Simulation summary

## In$_{4}$NSb$_{3}$ in P-4m2
LDA results
density of states within about 0.4 eV of the Fermi level: 0.224 states/eV per atom

## NbTa$_{5}$N$_{6}$ in Pm, neutral niobium antisite on the tantalum site (site 3 of 5), supercell of 24 atoms
r2SCAN results
remark: doubtful
density of states within about 0.4 eV of the Fermi level: 0.105 states/eV per atom

## Al$_{6}$WNb in P4/mmm, neutral aluminum-site vacancy (next to 8 Al and 4 W), supercell of 32 atoms
PBEsol results
remark: doubtful
density of states within about 0.4 eV of the Fermi level: 0.162 states/eV per atom

## Zr3NbN4 in Cmmm, S substituting for N (next to 1 Nb and 5 Zr), 1 in 16
PW91 results
density of states within about 0.4 eV of the Fermi level: 0.357 states/eV per atom

## hcp Cd(10-10), 12.7 Å thick layer
RPBE+D3 results
density of states within about 0.4 eV of the Fermi level: 0.310 states/eV per atom

## Zn$_{3}$Ag$_{3}$Ge$_{2}$ in Pmm2
r2SCAN results
remark: doubtful
density of states within about 0.4 eV of the Fermi level: 0.272 states/eV per atom

## Pt, neutral hydrogen interstitial, supercell of 27 atoms
PBE results
remark: doubtful
density of states within about 0.4 eV of the Fermi level: 1.412 states/eV per atom

## Al$_{3}$CuPt in P3m1, nickel replacing copper, 1 out of 6
PBEsol results
density of states within about 0.4 eV of the Fermi level: 0.202 states/eV per atom

## SnKO$_{3}$ in P4mm
r2SCAN results
remark: doubtful
density of states within about 0.4 eV of the Fermi level: 0.742 states/eV per atom

## TaNbN2 in Pmm2, C substituting for N (next to 2 Nb and 4 Ta), 1 in 16
PBE results
remark: doubtful
density of states within about 0.4 eV of the Fermi level: 0.170 states/eV per atom

## 1T-TiS$_{2}$, neutral titanium self-interstitial, biaxially strained by +3% in the (0001) plane, cell of 27 atoms
GFN1-xTB (tight binding) results
remark: doubtful: it relaxed to a cell whose proportions differ from the given one's by over 8%
density of states within about 0.4 eV of the Fermi level: 0.921 states/eV per atom

## VNb$_{2}$CN$_{2}$ in Amm2
AM05 results
density of states within about 0.4 eV of the Fermi level: 0.499 states/eV per atom

## TiHfSi$_{4}$ in Amm2, aluminum replacing silicon (site 3 of 4), 25% Al doping
LDA results
density of states within about 0.4 eV of the Fermi level: 0.316 states/eV per atom

## V$_{2}$Ta Laves phase in Fd-3m, neutral hydrogen interstitial, supercell of 24 atoms
r2SCAN results
density of states within about 0.4 eV of the Fermi level: 1.232 states/eV per atom

## InGa$_{2}$As$_{2}$Bi in P3m1
PBE results
remark: doubtful
density of states within about 0.4 eV of the Fermi level: 0.177 states/eV per atom

## delta3-MoN, oxygen replacing nitrogen (site 2 of 2), 12.5% O doping
LDA results
density of states within about 0.4 eV of the Fermi level: 0.366 states/eV per atom

## Mn$_{2}$ZnSe$_{4}$ in I4$_{1}$/amd
MS2 results
density of states within about 0.4 eV of the Fermi level: 0.355 states/eV per atom
spin polarisation near the Fermi level: 94.64 %
largest spin moment on one atom: 3.841 μB

## Ga$_{2}$CoFe$_{5}$Ti$_{4}$ in Amm2
r2SCAN results
remark: doubtful
density of states within about 0.4 eV of the Fermi level: 0.550 states/eV per atom
spin polarisation near the Fermi level: 0.55 %
largest spin moment on one atom: 2.350 μB

## HfZr2N3 in P-3m1
PBE results
density of states within about 0.4 eV of the Fermi level: 0.332 states/eV per atom
shear modulus (Hill average): 155.8 GPa
Young's modulus (Hill average): 388.2 GPa
elastic constant C11: 450.9 GPa
elastic constant C12: 142.7 GPa
elastic constant C13: 172.2 GPa

## InAl in R-3m, silicon replacing indium, 1 out of 16
PBEsol results
remark: doubtful: the k-mesh, or the interpolation on it, may be too coarse
density of states within about 0.4 eV of the Fermi level: 0.335 states/eV per atom

## δ-Ni$_{2}$Si
PBE results
density of states within about 0.4 eV of the Fermi level: 0.422 states/eV per atom

## YLa$_{3}$ in P6$_{3}$/mmc
PW91 results
density of states within about 0.4 eV of the Fermi level: 1.783 states/eV per atom

## Pd$_{2}$SrAs$_{2}$ in I4/mmm
PBEsol results
density of states within about 0.4 eV of the Fermi level: 0.429 states/eV per atom

## TiVO4 in P1, neutral V vacancy, 36-atom cell
revPBE results
remark: doubtful
density of states within about 0.4 eV of the Fermi level: 0.129 states/eV per atom
spin polarisation near the Fermi level: 56.48 %

## SnInCdAu$_{2}$ in P-6m2, silver replacing indium (site 2 of 2), 16.7% Ag doping
PBEsol results
density of states within about 0.4 eV of the Fermi level: 0.357 states/eV per atom

## Al$_{6}$WTi in C2/m, neutral aluminum-site vacancy (next to 8 Al, 3 Ti and 1 W), supercell of 24 atoms
r2SCAN results
density of states within about 0.4 eV of the Fermi level: 0.358 states/eV per atom

## AlCu$_{2}$Ag$_{2}$ in I4mm, neutral silver-site vacancy (next to 8 Ag and 5 Cu), supercell of 25 atoms
LAK results
density of states within about 0.4 eV of the Fermi level: 0.259 states/eV per atom

## NbSi3C4 in P3m1, B substituting for C (site 2 of 4), 1 in 16
LAK results
density of states within about 0.4 eV of the Fermi level: 0.254 states/eV per atom

## Nb$_{4}$Se$_{7}$Te in P3m1, tantalum replacing niobium (site 4 of 4), 1 out of 12
PBE results
remark: doubtful
density of states within about 0.4 eV of the Fermi level: 0.727 states/eV per atom

## Ru$_{2}$CeSi$_{2}$ in I4/mmm, nickel replacing silicon, 25% Ni doping
PBE results
density of states within about 0.4 eV of the Fermi level: 1.042 states/eV per atom
net spin moment of the cell: 0.000 μB
largest spin moment on one atom: 0.000 μB

## PtSTe in P-3m1, Sb substituting for Te, 1 in 8
r2SCAN+D3(BJ) results
density of states within about 0.4 eV of the Fermi level: 0.397 states/eV per atom

## NbTi$_{2}$Hf$_{2}$N$_{5}$ in R3m, neutral hafnium antisite on the niobium site, supercell of 40 atoms
PBEsol results
density of states within about 0.4 eV of the Fermi level: 0.361 states/eV per atom